First-principles data

Task: estimate the r²SCAN result for chalcopyrite copper indium sulfide [I-42d, tetragonal].
Answer: C44 39.77 GPa, ν_VRH 0.334, longitudinal wave speed c_L in a polycrystal 4.794 km/s, transverse acoustic velocity v_T in polycrystalline form 2.395 km/s and θ_D^el 289.0 K
When it is measured, the Debye temperature is 273 K (roquesite, extrapolated to 0 K).

Task: estimate the r²SCAN result for cubic Mg4HfSiO8 [F-43m, cubic].
Answer: frequency of the lowest Γ-point optical mode (negative values denote imaginary frequencies) 152.5 cm^-1, mean κ_lat (T = 300 K) 8.003 W m⁻¹ K⁻¹ and average lattice thermal conductivity of the isotopically pure crystal at room temperature 8.070 W m⁻¹ K⁻¹

Q: What does r2SCAN+rVV10+SOC give for rhombohedral Ag2PbGeCl6 [R3, rhombohedral]?
A: The heat of formation is -0.91 eV per atom.

Q: What does HSE06 give for tetragonal CoNi2Cu [P4/mmm, tetragonal] (using the CoPt2Cu cell parameters) (remark: doubtful: the run may have ended in a false, metastable or unconverged electronic or spin state; without LO-TO splitting)?
A: The maximum zone-center phonon frequency (no LO-TO splitting) is 232 cm^-1.

Q: What does r²SCAN give for rhombohedral BeCd2ZnTe4 [R3m, rhombohedral] (under biaxial strain of +1% in the (0001) plane)?
A: The volume is 30.7 Å^3/atom.

Task: estimate the PBEsol result for Mg2TaCu [I4/mmm].
Answer: volume 16.9 Å^3/atom

Q: What does HSE06 give for AlGe2Sb [I-42d] (+0.8% biaxial strain in the (001) plane)?
A: The calculated lowest direct band-gap energy E_dir is 0.799 eV, the strain energy E_s is 1.089 meV/atom and the mean in-plane stress (negative in compression) is 0.815 GPa.

Q: What does HSE12s+SOC give for PtSi4C4Sn [P3m1] (+1% biaxial strain in the (11-20) plane)?
A: The volume is 12.7 Å^3/atom.

Task: estimate the PBEsol result for rhombohedral Nb2RuAl3 [R-3m, rhombohedral].
Answer: volume 15.3 Å^3/atom

Task: estimate the PET-OMAD-S (machine-learned potential) result for rhombohedral Be2Zn5S4Se3 [R3m, rhombohedral].
Answer: frequency of the lowest Γ-point optical mode (negative values denote imaginary frequencies) 34.51 cm^-1, mean κ_lat (T = 300 K) 11.27 W m⁻¹ K⁻¹, lattice thermal conductivity perpendicular to the c axis at room temperature 13.27 W m⁻¹ K⁻¹, lattice thermal conductivity κ_L along c at room temperature 7.253 W m⁻¹ K⁻¹ and average lattice thermal conductivity of the isotopically pure crystal at room temperature 11.83 W m⁻¹ K⁻¹

Task: estimate the PBEsol result for orthorhombic BaSrO4 [Pmmn, orthorhombic] (superlattice period 2 + 2).
Answer: volume 16.4 Å^3/atom

Q: What does WC give for tetragonal Sr2ZnSe2F2 [P-4m2, tetragonal]?
A: The volume is 20.2 Å^3/atom.

Q: What does PBEsol give for antiperovskite Ni3ZnC (under biaxial strain of +1.6% in the (001) plane, other dimensions fixed)?
A: The frequency of the lowest Γ-point optical mode (negative values denote imaginary frequencies) is 138.6 cm^-1.

Q: What does r²SCAN give for trigonal NaCaLaBr6 [P3, trigonal] (under biaxial strain of -0.75% in the (11-20) plane)?
A: The strain energy E_s is 0.508 meV/atom and the mean in-plane stress (negative in compression) is -0.384 GPa.

Task: estimate the r²SCAN result for cubic MgRuIrGa [F-43m, cubic].
Answer: density of electronic states g(E) within roughly 0.2 eV on either side of the Fermi level 0.817 states/eV per atom, mean Fermi speed 5.190 10⁵ m/s, polarization-averaged intraband plasma energy 7.024 eV and direction-averaged resistivity scaling figure of merit (ρ_0λ) 6.138 10⁻¹⁶ Ω m²

Q: What does r²SCAN give for monoclinic W2O2Cl3F3 [Pm, monoclinic]?
A: The density of electronic states g(E) within roughly 0.4 eV on either side of the Fermi level is 0.613 states/eV per atom.

Q: What does PBEsol give for rhombohedral RbScC2S6 [R-3, rhombohedral]?
A: The C33 is 31.75 GPa, the C44 is 6.22 GPa, the highest zone-center phonon frequency of the computed cell is 897.1 cm^-1, the ν_VRH is 0.335, the longitudinal wave speed c_L in a polycrystal is 4.022 km/s and the transverse acoustic velocity v_T in polycrystalline form is 2.005 km/s.

Q: What does SCAN give for Heusler Co2FeIn (remark: doubtful: it includes the strain energy of another functional's geometry)?
A: The heat of formation is -0.01 eV per atom.

Task: estimate the MACE-MPA-0 (machine-learned potential) result for TiNiGa [I4mm].
Answer: frequency of the lowest Γ-point optical mode (negative values denote imaginary frequencies) 153.0 cm^-1

Task: estimate the HSE06 result for hexagonal KZnAs [P-6m2, hexagonal].
Answer: a 4.226 Å, lattice constant c 5.228 Å, theoretical density 3.683 g/cm³ and mean NN distance 2.819 Å

Q: What does PBEsol on HSE06 bands + spin-orbit coupling give for cubic boron arsenide [F-43m, cubic] (shear strain of +3.38% between the [110] and [001] directions)?
A: The isotropically averaged electron mobility μ_e at room temperature is 803.1 cm2/V·s and the hole mobility at room temperature averaged over x, y and z is 5122 cm2/V·s.

Q: What does HSE06 give for TiPt5P [P4/mmm] (remark: without LO-TO splitting)?
A: The maximum zone-center phonon frequency (no LO-TO splitting) is 353 cm^-1.

Q: What does r²SCAN give for tetragonal PtCu3Al4 [P4/mmm, tetragonal] (remark: without LO-TO splitting)?
A: The maximum zone-center phonon frequency (no LO-TO splitting) is 377 cm^-1.

Task: estimate the HSE12s result for hexagonal Ti4GaSn [P-6m2, hexagonal] (under biaxial strain of -4.5% in the (11-20) plane) (remark: without LO-TO splitting).
Answer: maximum zone-center phonon frequency (no LO-TO splitting) 377 cm^-1